Computed values

With r²SCAN, we obtain for ScAs on AlGaAs2(001) an interfacial energy σ of 0.91 J/m². With r2SCAN+rVV10, we obtain for I4/mmm MoSi2(101) on P3121 Te(10-10) a closest atomic contact across the interface of 2.49 Å and an interface dipole of 0.64 eV. Calculations on amorphous Sc0.9Al0.1O1.5 on 4H-SiC with dielectric-dependent PBE0 (remark: a learned potential made the glass) yield a theoretical forbidden gap width of the dielectric of 5.960 eV. Calculations on substitutional Sn on the Si site at the C49-TiSi2(021)/Si(110) interface (1.19×10¹⁴ per cm²) with HSE06 (remark: an idealized interface; the same calculation in r2SCAN failed its lab check) yield a change in n-type Schottky barrier height (doped − undoped) of -0.04 eV. Calculations on ZrVSi on 3C-SiC(110) with r2SCAN with HSE06 band edges (remark: this method failed its lab check) yield an n-type SBH of 0.63 eV and a p-type SBH of 1.59 eV. With r²SCAN, we obtain for the HfSn/BAs(001) interface an interfacial energy σ of 0.78 J/m². With r2SCAN with HSE06 band edges, we obtain for the LaSi/InAlAs2(110) interface (remark: this method failed a lab check: a barrier's change between two contacts on one III–V crystal; this method failed a lab check: a barrier's change between two nitrides or other such compounds on Si or Ge) an n-type SBH of 0.48 eV and a p-type SBH of 0.88 eV. Calculations on the trigonal Ag2BaS2(0001)/rhombohedral SnSb2Te4(0001) interface with r2SCAN+rVV10 with HSE06 band edges yield a band offset VBM(Ag2BaS2) − VBM(SnSb2Te4) of -0.33 eV and a band offset CBM(Ag2BaS2) − CBM(SnSb2Te4) of 1.44 eV. Calculations on the tetragonal CdZnTe2(100) [zincblende (110)]/rhombohedral CaPdF6(01-12) interface with r2SCAN+rVV10 with HSE06 band edges yield a band offset VBM(CdZnTe2) − VBM(CaPdF6) of 3.65 eV and a band offset CBM(CdZnTe2) − CBM(CaPdF6) of 0.75 eV. Calculations on anti-CdI2-type Ta2C(0001) with a Cu3Au(111) overlayer with r2SCAN+rVV10 yield a W_sep of 4.26 J/m², a work of adhesion W_ad (at most 2γ_metal) of 3.26 J/m², an equilibrium wetting angle θ_eq of 0 degrees and a metal–substrate distance of 2.23 Å. Calculations on crystalline WYC2 on top of a-HfO2, with 4.5 interfacial O atoms per nm² with r²SCAN (remark: a learned potential made the glass; this method failed its lab check) yield an EWF of 3.684 eV. Calculations on Au(001) on HfO2(001) (tetragonal zirconia structure) with r2SCAN+rVV10 with HSE06 band edges yield an n-type SBH of 2.30 eV. Experimentally, Au on HfO2 has a Schottky barrier for electrons of 3.7 eV (film, internal photoemission). Calculations on rhombohedral LaAlO3(10-14) covered by fluorite-type NiSi2(110) with r2SCAN+rVV10 (remark: this method failed a lab check: work of separation) yield a W_sep of 1.57 J/m². Calculations on cubic TiPtSn(110) covered by hexagonal LiO(11-20) with r2SCAN+rVV10 yield a W_sep of 4.87 J/m², a closest atomic contact across the interface of 1.76 Å and an interface dipole of -1.00 eV. With r2SCAN+rVV10, we obtain for hexagonal CaIn2P2(0001) covered by monoclinic Ni3Sn4(20-1) (remark: this method failed a lab check: work of separation) a W_sep of 1.89 J/m². With r²SCAN, we obtain for crystalline AuPt on top of a-Al2O3, with 2 interfacial O atoms per nm² (remark: a learned potential made the glass) a work function of the separated electrode of 5.934 eV and a W_sep (unrelaxed) of 0.986 J/m². Calculations on a PtSTe/MoSTe heterobilayer with HSE06 with r2SCAN's spin-orbit shift yield a theoretical bandgap of MoSTe of 1.490 eV and a theoretical bandgap of PtSTe of 1.230 eV. Calculations on SiO2(001) (P4_12_12) covered by orthorhombic PdGe(101) with r2SCAN+rVV10 (remark: this method failed a lab check: work of separation) yield a W_sep of 1.44 J/m². With r2SCAN with HSE06 band edges, we obtain for the PtSn/α-Ga2O3(0001) interface (remark: this method failed its lab check) an n-type SBH of 1.61 eV and a p-type SBH of 3.02 eV. With r2SCAN with HSE06 band edges, we obtain for the Au3In/SiGe(100) interface (remark: this method failed its lab check) an n-type SBH of 0.84 eV and a p-type SBH of 0.20 eV. Calculations on cubic NaF(100) contacted by tetragonal ZrAl3(001) with r2SCAN+rVV10 with HSE06 band edges (remark: this method failed a lab check: a barrier's change between two metals on one substrate) yield an n-type SBH of 1.79 eV and a p-type SBH of 7.05 eV. Calculations on the rock-salt NaI(100)/trigonal GeO2(10-11) interface with r2SCAN+rVV10 with HSE06 band edges yield a band offset VBM(NaI) − VBM(GeO2) of 2.49 eV and a band offset CBM(NaI) − CBM(GeO2) of 1.53 eV. Calculations on ZrW2 on O-terminated diamond(001) with r2SCAN with HSE06 band edges (remark: this method failed its lab check) yield an n-type SBH of 3.28 eV and a p-type SBH of 2.02 eV. Calculations on amorphous SiO2/largely crystalline HfO2 with an oxide layer of 50% Nd and 50% W with r²SCAN (remark: a learned potential made the glass) yield a threshold voltage shift ΔV_th of -0.322 V, a thickness increment Δt of 3.539 Å and an E_form per cation w.r.t. crystalline oxide of -0.326 eV.